{"compound": "isolated CO molecule on defect-free, free-standing hexagonal bilayer SiO2", "method": "HSE06-D3(BJ) on r2SCAN+rVV10 geometries", "remark": "r2SCAN+rVV10 missed its lab check on the few such cases measured; partly strain, at r2SCAN+rVV10's lattice constant", "permeation TS energy (gas-phase reference) [eV]": 0.80, "permeation barrier from the physisorbed state [eV]": 0.94, "activation energy Ea from the in-pore minimum to the highest point of the crossing path [eV]": 0.69}
{"compound": "clean (010)-oriented NiSi surface (Pnma convention, b shorter than a and c)", "system": "N atom (bonded to 2 C and Si, and to Si of the surface) of intact adsorbed SiH3(NiPr2), 0.89 nm⁻² coverage", "method": "RPBE ΔSCF on r2SCAN+rVV10 geometries", "remark": "its lab check passed, but had no case like this; the thin slab distorts; the surface is metastable, as it has a lower form", "N 1s core-electron binding energy (CEBE) from EF on a scale anchored to one measured line [eV]": 399.32}
{"compound": "Al(MeCp) adsorbed on Al/Sc-terminated Al3Sc(111)", "method": "rev-vdW-DF2", "remark": "this method missed its lab check on binding energies", "harmonic free energy of adsorption at 10 Pa and 200 °C [eV]": -0.56, "harmonic free energy of adsorption at 10 Pa and 300 °C [eV]": -0.30, "harmonic free energy of adsorption at 10 Pa and 400 °C [eV]": -0.05}
{"compound": "low-density amorphous structure of InGaZnO4 at 5.53 grams per cubic centimetre", "system": "O atom (bonded to 2 Ga and 1 Zn; 3.38 Å from the defect) at interstitial H (charge -1; as a hydroxyl; nearest metals Zn at 2.4 Å, Zn at 2.4 Å, Ga at 2.5 Å, In at 2.9 Å and Ga at 2.9 Å)", "method": "DFT (r2SCAN)", "remark": "such values missed their lab check; a learned potential made the glass; metals trap two of the electrons, and in HSE06 such forms are almost never as stable as charge +1; includes a lasting rearrangement of the glass", "¹⁷O NMR quadrupolar coupling parameter C_Q [MHz]": 5.51, "EFG asymmetry parameter η": 0.53}
{"compound": "HCO adsorbed on a (0001) ruthenium surface already carrying 1.9 ethylcyclopentadienyl ligands per square nanometer", "system": "1.59 nm² surface supercell", "method": "rev-vdW-DF2", "remark": "this method missed its lab check on clean surfaces; an adsorbed state may be short-lived; the clean surface's cell may differ in width", "change in E_ads with respect to the pristine surface (positive = less strongly bound) [eV]": 0.12}
{"compound": "wurtzite Ga0.75Sc0.25N alloyed with B at 2.08% of the cation sites", "system": "σ = 0, monodomain, single SQS configuration, Ga35Sc12BN48", "method": "DFT (PBEsol)", "remark": "not checked against measurements", "piezoelectric tensor element e33 [C/m²]": 1.50, "piezoelectric tensor element e31 [C/m²]": -0.52, "piezoelectric tensor element e15 [C/m²]": -0.25, "e31,f piezoelectric coefficient of a substrate-clamped film [C/m²]": -1.21}
{"compound": "reaction TaCp(CO)4* → Ta(cyclo[CCHCHCHCH])(CO)4* + H* on Al-terminated Al3Ta(110)", "method": "RPBE//rev-vdW-DF2", "remark": "the reactant is unbound in this method, so this means little", "Ea from the adsorbed reactant [eV]": 1.00}
{"compound": "thermal-mode ALD Rh on Rh(211) (precursor: Rh(CH2CHCH2)3, co-reactant: N2H4)", "system": "doses: 10 Pa for 2 s then 100 Pa for 10 s, with 5 s purges", "method": "a mean-field microkinetic model on r2SCAN+rVV10//rev-vdW-DF2 (worse than guessing on published processes)", "remark": "this model missed its lab check; every site acts as a step edge in the model; the precursor already loosens a ligand as it lands; the model has no sink for the precursor's carbon, so any that stays limits growth; the slab's lower magnetic state isn't used; self-limited growth", "net Rh gain per ALD cycle at a substrate temperature of 300 °C [atoms/nm²]": 1.2, "net Rh gain per ALD cycle at a substrate temperature of 400 °C [atoms/nm²]": 1.5}
{"compound": "phosphosilicate glass (PSG) with P:Si = 1:8 (Si32P4O74 model)", "system": "reaction Si-O + HBr → Si-Br + H-O of one molecule with one Si-O bond, breaking one 1.63 Å bond, chosen for its low saddle-point energy, between an attacked Si with 4 O ligands and a leaving O linking 2 Si at an angle of 126°", "method": "rev-vdW-DF2 on r2SCAN+rVV10 geometries", "remark": "the same calculation in r2SCAN+rVV10 missed its lab check on reaction energies; the glass is a bond-switching model; the attacked bond doesn't fully break", "product-state energy with the free molecule plus empty glass as the zero of energy (negative = more stable) [eV]": 0.37}
{"compound": "c-indium sesquioxide", "system": "Au at the In position, 1 × 10²⁰ cm⁻³ defects in the +2 charge state on S6 indium sites, excluding phonon scattering by free carriers", "method": "PBEsol (partly with r2SCAN force constants) + T-matrix and Boltzmann transport", "remark": "the same calculation in r2SCAN missed its lab check on dopants that give free carriers; the defect's scattering is probably a little low", "200 K lattice thermal conductivity [W/m-K]": 18.8, "400 K lattice thermal conductivity [W/m-K]": 8.59, "600 K lattice thermal conductivity [W/m-K]": 5.82}
{"compound": "aqueous cleavage of the Si-O bond of Si(OH)3-OSO2OH (a cluster model of SiO2 in sulfuric acid) by water", "system": "associative mechanism, in pure water, 3 extra water molecules treated explicitly", "method": "ωB97M-V/SMD//B3LYP-D4", "remark": "this method missed its lab check", "ΔG of the reactant complex vs. separated reactants (25 °C) [kJ mol⁻¹]": -35.3, "relative Gibbs energy of TS1 (Si-O formation, 25 °C, separated reactants taken as zero) [kJ mol⁻¹]": -16.0, "Gibbs free energy of the intermediate (adduct) relative to the separated reactants at 25 °C [kJ mol⁻¹]": -18.9, "ΔG‡ of the second TS (Si–O scission with H transfer, 25 °C) measured from the separated reactants [kJ mol⁻¹]": 2.2, "ΔG(separated reactants → product complex) at 25 °C [kJ mol⁻¹]": -44.4}
{"compound": "SrRuO3/t-PbTiO3 (P4mm)/SrRuO3 (001) junction with SrO-terminated electrodes at zero bias (short circuit)", "system": "17 cation planes thick, ending in TiO2, cubic perovskite SrRuO3 strained to fit the film, abrupt single-domain model, with Zr in place of all the outermost cations at its top interface", "method": "LDA on r2SCAN+rVV10 geometries", "remark": "not checked against measurements; sensitive to spin; a band edge is near the Fermi level in r2SCAN+rVV10, so carriers may spill into the film; carriers spilled into the film in r2SCAN+rVV10, so barriers and fields reflect a pinned band edge, not the interface; such voltages were far off in lab checks, mostly with the wrong sign", "top-minus-bottom electron barrier asymmetry at D = 0, expressed as a voltage [V]": -0.24}
{"compound": "SiO2 on (110) silicon", "system": "Si atom (bonded to 3 Si at 2.35 to 2.41 Å; 2.1 Å from the defect's centre; 3.0 Å into the Si from the interface) at a Si vacancy (charge -1; spin moment 1 μB; 4.8 Å into the Si from the interface) in a stack", "method": "HSE06 ΔSCF", "remark": "atoms' shifts narrowly missed their lab check; one small model of the interface; the mean of any spin-split line; includes a move of the unpaired electrons, which photoemission may not show; the frozen core made Si's shifts 12% too large in test molecules", "Si 2p XPS chemical shift from the mean binding energy inside the defect-free silicon [eV]": -1.03}
{"compound": "the reaction SiCl3I* → SiCl3* + I* on Ni-terminated δ-Ni2Si(100) (axes b < a < c)", "method": "optB88-vdW//rev-vdW-DF2", "remark": "the same calculation in rev-vdW-DF2 missed its lab check", "Ea from the adsorbed reactant [eV]": 0.41, "apparent activation barrier, referenced to the gas-phase reactant [eV]": -0.94}
{"compound": "Al-doped, O-deficient tetragonal ZrO2 (P42/nmc) with Al on 6.25% of cation sites and compensating vacancies on 1.56% of O sites", "system": "εxx = εyy = -1% referred to the polar phase's (001) plane, this phase's own lowest-energy orientation, one SQS realization, Zr30Al2O63", "method": "r2SCAN+rVV10", "cell volume per cation [Å^3]": 33.03, "average in-plane normal stress, (σ1 + σ2)/2, tension positive [GPa]": -3.1}
{"compound": "clean Mo(110) surface", "system": "reaction BuPO3H2 → O2P(OH)Bu* + H* (by O-H scission; BuPO3H2 = butylphosphonic acid), 1.12 nm² surface unit cell", "method": "rev-vdW-DF2//r2SCAN+rVV10", "remark": "r2SCAN+rVV10 missed its lab check on barriers", "activation barrier from the adsorbed state [eV]": 0.13, "energy of the transition state with respect to the separated reactants [eV]": -1.63}
{"compound": "the gas-phase ion-pair formation e⁻ + SnH2Br2 → SnHBr2⁺ + H⁻ + e⁻", "method": "CCSD(T)//ωB97X-D3(BJ)", "remark": "not checked against measurements", "thermochemical threshold at 0 K [eV]": 10.24}
{"compound": "adsorbed SiI3N(CH3)2 on Si-terminated C54-TiSi2(111)", "method": "detailed balance with unit sticking on r2SCAN+rVV10//rev-vdW-DF2", "remark": "the same calculation in rev-vdW-DF2 missed its lab check on binding energies", "desorption rate constant at 200 °C, log10(k/s⁻¹)": 9.7, "desorption rate constant at 300 °C, log10(k/s⁻¹)": 11.2, "desorption rate constant at 400 °C, log10(k/s⁻¹)": 12.2}
{"compound": "polar orthorhombic (Pca2_1) Hf0.5Zr0.5O2, Gd on 12.5% of cation sites, Ge on 6.25% of cation sites, compensating O vacancies on 3.12% of O sites", "system": "zero pressure, one Hf13Zr13Gd4Ge2O62 SQS", "method": "DFT (r2SCAN)", "remark": "not checked against measurements", "a [Å]": 5.263, "b-axis length [Å]": 5.115, "c-axis length [Å]": 5.134}
{"compound": "the reaction AlCpI2* → AlI2* + (Cp)* on Al-terminated γ-TiAl(110)", "method": "harmonic transition-state theory on rev-vdW-DF2", "remark": "this method missed its lab check on barriers; no saddle was found on the path", "log10 k_fwd (s⁻¹) at 200 °C": 5.7, "log10 k_fwd (s⁻¹) at 300 °C": 7.2, "log10 k_fwd (s⁻¹) at 400 °C": 8.3, "lg(k_rev/s⁻¹) at 300 °C, site-normalised, unit coverages": 4.8, "log10 of the reaction probability per incident gas molecule at 300 °C": 0.0}
{"compound": "gaseous CH2SiH3", "system": "name: silylmethyl radical", "method": "PBE0-D3(BJ)//ωB97X-D3(BJ)", "remark": "this method's mean absolute error is over its lab check's limit", "adiabatic EA [eV]": 0.91}
{"compound": "amorphous gallium-zinc oxide (1:1 Ga:Zn)", "system": "Ga atom (neighbours O at 1.82, 1.83, 1.84 and 1.88 Å; nearest metal Zn at 2.99 Å; 4.72 Å from the defect) at an O vacancy (charge +1; the missing O was bonded to 3 Ga; nearest metals Ga at 1.8 Å, Ga at 2.0 Å, Ga at 2.1 Å, Zn at 3.3 Å and Zn at 3.6 Å)", "method": "DFT (r2SCAN)", "remark": "a learned potential made the glass; this form is never the stable one in HSE06", "Ns↑ − Ns↓ in the atom's PAW sphere [electrons]": 0.004, "p-orbital spin population in the atom's PAW sphere [electrons]": 0.003, "d-orbital spin population in the atom's PAW sphere [electrons]": 0.001}
{"compound": "slab model of the orthorhombic Pca21 HfO2 (011) surface (free-standing, 8 cation layers)", "system": "polarization along c, 2 OH⁻ adsorbed on the positive surface and 2 H⁺ on the negative surface per 37 Å² cell", "method": "LDA on r2SCAN+rVV10 geometries", "remark": "not checked against measurements", "ΔE_bulk of the parent phase relative to the m-phase (P21/c) [meV per cation]": 48.6}
{"compound": "a-In–Ga–Zn–O with cation ratio In:Ga:Zn = 10:1:1", "system": "O atom (bonded to 3 In; 4.00 Å from the defect) at an O vacancy (charge 0; the missing O was bonded to 2 In and 1 Ga; nearest metals Ga at 1.8 Å, In at 2.1 Å, In at 2.6 Å, In at 3.1 Å and In at 3.2 Å)", "method": "HSE06 on r2SCAN geometries", "remark": "such values missed their lab check; a learned potential made the glass; it may ionize in a larger cell; the sign means little, as η is near 1", "¹⁷O NMR quadrupolar coupling parameter C_Q [MHz]": 3.06}